DFT (PBEsol) gives Hf1 Sn1 Te4 (P3m1) (1 + 1 superlattice) a density of states within about 0.4 eV of the Fermi level of 0.410 states/eV per atom. OFR2 predicts that B2 Ir2 Sr1 (Fddd) has a computed band gap of 0.00 eV.